Simulation summary

Formula & Symmetry & System & Theory & Result \\
\hline
Mg3SeS2 & P-3m1 & - & time-dependent LDA & position of the main maximum of −Im(1/ε) in TD-DFT 17.3 eV \\
silver gallium tin sulfide (AgGaSnS$_{4}$) & I-4 & - & DD-RSH-CAM with spin-orbit coupling & offset of the lowest direct gap above the band gap calculated with DD-RSH-CAM 0.00 eV \\
lead palladium oxide (PbPd$_{2}$O$_{4}$) & I4$_{1}$/a & - & GGA-PBEsol & bulk elastic modulus 124 GPa \\
hafnium titanium cobalt silicide (Hf$_{2}$TiCo$_{2}$Si$_{3}$) & Cmcm & - & r2SCAN meta-GGA & ΔE$_{f}$ -0.79 eV/atom \\
Pd-Au-Sn compound Pd$_{5}$Au$_{2}$Sn & I4/mmm & - & r²SCAN+rVV10 & modulus of rigidity (G) 52 GPa; Young's modulus of elasticity 142 GPa \\
La5Si3O13 & P63/m & (10-10) surface & r2SCAN meta-GGA & surface energy γ 0.53 J m⁻² \\
Y$_{2}$TeS$_{2}$ & Immm & - & r²SCAN+rVV10 & maximum directional lattice thermal conductivity at 300 K from the Boltzmann transport equation with r2SCAN 5.47 W/mK \\
BeO & P42/mnm & - & r2SCAN meta-GGA & magnetic moment 0.00 μB per atom \\
magnesium cadmium sulfide (Mg$_{3}$CdS$_{4}$) & Pmn2$_{1}$ & temperature: 900, bands: hse06, carriers: holes, doping: 19 & strained cells' levels (r²SCAN, without spin-orbit coupling) & hole deformation potential 2.1 eV \\
Ta4Ru & R-3m & - & r2SCAN meta-GGA & mass density 16.17 g/cm^3; ΔE vs. competing phases 34 meV per atom; E$_{coh}$ 7.85 eV/atom; density of states at the Fermi level 0.53 per eV per atom \\
Ba$_{3}$Ga$_{3}$NbSi$_{2}$O$_{14}$ & P321 & - & HSE06 hybrid DFT & ΔE$_{f}$ -2.74 eV/atom \\
ordered Ta0.5Nb0.5CuAl & Amm2 & - & r2SCAN meta-GGA & ΔE$_{f}$ -0.35 eV/atom \\